PBEsol predicts that NiMnNa2O4 in I-4m2, no. 119 (biaxially strained by -2.4% in the (100) plane) has a total magnetic moment per atom of 0.42 μB/atom. LAK predicts that NbTiO4 in I-4m2, no. 119 has a total magnetic moment per atom of 0.14 μB/atom. r2SCAN gives Ni2Co5SiGe3 in P-6m2, no. 187 (P = 9 GPa) a total magnetic moment per atom of 0.35 μB/atom. HSE06 predicts that a sheet of MnCl3 has a total magnetic moment per atom of 1.00 μB/atom. PBE gives Sn6Ni3Co3Mg in Cmm2, no. 35 a total magnetic moment per atom of 0.10 μB/atom. PBEsol predicts that LiVBr4 in I41md has a total magnetic moment per atom of 0.33 μB/atom. r2SCAN gives TiCoF6 in Fm-3m, no. 225 ((001) biaxial strain, ε∥ = -4.5%, ε⊥ = 0) (remark: not the ground state) a total magnetic moment per atom of 0.38 μB/atom. PW91 gives CuCd2ZnO4 in Amm2 a total magnetic moment per atom of 0.12 μB/atom. LDA predicts that Fe5MnSe6 in P-3m1, no. 164 ((0001) biaxial strain, ε∥ = +2.4%, ε⊥ = 0) has a total magnetic moment per atom of 0.47 μB/atom. PBEsol predicts that Fe5Co6Pt2Cu in P4mm has a total magnetic moment per atom of 1.77 μB/atom. PBE gives NiCo3Fe4 in P4/mmm, no. 123 (+1.5% [110] uniaxial strain, lateral dimensions fixed) a total magnetic moment per atom of 2.17 μB/atom. PBE gives Mn2SeTe in P2/m, no. 10 a total magnetic moment per atom of 0.00 μB/atom. PW91 predicts that AgAuNiPd in Cm, no. 8 has a total magnetic moment per atom of 0.12 μB/atom. PBEsol predicts that Fe3Si (triiron silicide) in Pm-3n, no. 223 has a total magnetic moment per atom of 1.52 μB/atom. As measured, Fe3Si (DO3, Fm-3m) has a saturation moment per atom of 1.2 μB (extrapolated to 0 K). PBEsol gives AuNi in C2/m, no. 12 ((100) biaxial strain, ε∥ = -3%, ε⊥ = 0) a total magnetic moment per atom of 0.14 μB/atom. PBE predicts that CuNiCo2 in Pmm2, no. 25 has a total magnetic moment per atom of 0.97 μB/atom. TPSS gives V2O3 (vanadium(III) oxide) in Pnma, no. 62 a total magnetic moment per atom of 0.65 μB/atom. r2SCAN gives Ni3FeLi4O8 in R-3m, no. 166 a total magnetic moment per atom of 0.50 μB/atom. PBEsol gives RuIrCo in Imm2 (-2.4% uniaxial strain along [001]) a total magnetic moment per atom of 0.26 μB/atom. PBEsol predicts that CaCu5-type Ni5Th ((0001) biaxial strain, ε∥ = +1.5%, ε⊥ = 0) has a total magnetic moment per atom of 0.17 μB/atom. r2SCAN predicts that MnRuCo2Pt2Ni2 in P4/mmm (-3.6% biaxial strain in the (001) plane) has a total magnetic moment per atom of 1.31 μB/atom. AM05 predicts that RuPbO3 in I4/mcm, no. 140 has a total magnetic moment per atom of 0.19 μB/atom. PBEsol predicts that Sr2TiMnO6 in P4/mmm (+1.2% uniaxial strain along [110]) (remark: not the ground state) has a total magnetic moment per atom of 0.30 μB/atom. PBE+U predicts that Ga12PtEu4 in Im-3m, no. 229 has a total magnetic moment per atom of 0.00 μB/atom.